Task: estimate the LDA result for Y2AsP (space group No. 123).
Answer: DOS within ~0.2 eV of EF 0.098 states/eV per atom

Q: What does PBEsol give for LaAgTiO4 (space group P4/nmm) (at 6 GPa)?
A: The calculated smallest valence-to-conduction band gap at the same k-point is 2.438 eV.